First-principles data

r2SCAN+rVV10//rev-vdW-DF2 predicts that HCO adsorbed on the (0001) surface of Ru precovered with 1.3 chd per nm² (1.59 nm² cell, chd: 1,3-cyclohexadiene) (remark: the same calculation in rev-vdW-DF2 missed its lab check on clean surfaces; an adsorbed state may be short-lived; the search may have missed a lower arrangement of the layer; the clean surface's cell may differ in width) has a change in adsorption energy from the clean surface (positive if weaker) of -0.01 eV.
optB88-vdW//rev-vdW-DF2 gives H2 adsorbed on Mo(110) precovered with 1.7 PhMe per nm² (surface cell area 1.75 nm²) (remark: the same calculation in rev-vdW-DF2 missed its lab check on clean surfaces; it may split as it lands; the search may have missed a lower arrangement of the layer; the clean surface's cell may differ in width) a change in adsorption energy from the clean surface (positive if weaker) of 0.05 eV.